{"compound": "chalcopyrite-type silver iron disulfide", "method": "DFT (r2SCAN)", "crystallographic density Dx [g/cc]": 4.55, "decomposition energy (negative if stable) [meV/atom]": -30, "atomisation energy per atom [eV per atom]": 3.80, "experimental value": "density 4.53 g/cm³ (chalcopyrite)"}
{"compound": "Ag9Li4Te2", "space_group": "P-3, no. 147", "method": "DFT (r2SCAN)", "crystallographic density Dx [g/cc]": 6.76, "decomposition energy (negative if stable) [meV/atom]": 163, "atomisation energy per atom [eV per atom]": 2.76, "electronic density of states at the Fermi level N(EF) [per eV per atom]": 0.22}
{"compound": "Ga4Re24Ta", "space_group": "I-43m, no. 217", "method": "DFT (r2SCAN)", "crystallographic density Dx [g/cc]": 18.70, "decomposition energy (negative if stable) [meV/atom]": 57, "atomisation energy per atom [eV per atom]": 6.92, "electronic density of states at the Fermi level N(EF) [per eV per atom]": 0.55}
{"compound": "Ga7Au4Ca3", "space_group": "Immm, no. 71", "method": "DFT (r2SCAN)", "crystallographic density Dx [g/cc]": 8.37, "decomposition energy (negative if stable) [meV/atom]": 57, "atomisation energy per atom [eV per atom]": 3.39, "electronic density of states at the Fermi level N(EF) [per eV per atom]": 0.35}
{"compound": "cubic double perovskite MoCaBa2O6", "method": "DFT (r2SCAN)", "crystallographic density Dx [g/cc]": 5.70, "decomposition energy (negative if stable) [meV/atom]": -47, "atomisation energy per atom [eV per atom]": 5.82}
{"compound": "Cd7MgTe8", "space_group": "F-43m, no. 216", "method": "r²SCAN+rVV10", "crystallographic density Dx [g/cc]": 5.52, "decomposition energy (negative if stable) [meV/atom]": 1, "atomisation energy per atom [eV per atom]": 2.53}
{"compound": "ZnMg13Ge14Sb27P", "space_group": "P1, no. 1", "method": "HSEsol", "crystallographic density Dx [g/cc]": 4.67, "decomposition energy (negative if stable) [meV/atom]": 97}
{"compound": "Ni5TiTe2", "space_group": "I4/mmm, no. 139", "system": "treated as non-magnetic", "method": "DFT (r2SCAN)", "crystallographic density Dx [g/cc]": 7.47, "atomisation energy per atom [eV per atom]": 4.27, "electronic density of states at the Fermi level N(EF) [per eV per atom]": 0.977}